{"compound": "O₆Pb₂SnZr", "space_group": "P4mm", "system": "same cell size and shape as Pb₂ZrTiO₆", "method": "r2SCAN", "theoretical direct band gap [eV]": 3.405}
{"compound": "B₃InN₄", "space_group": "Amm2", "system": "+1.5% biaxial strain in (010), no Poisson relaxation", "method": "r2SCAN", "direction-averaged hole mass m_h (harmonic mean) [m_e]": 0.581, "E_strained − E_unstrained [meV atom⁻¹]": 8.039, "average in-plane stress (tensile positive) [GPa]": 8.968}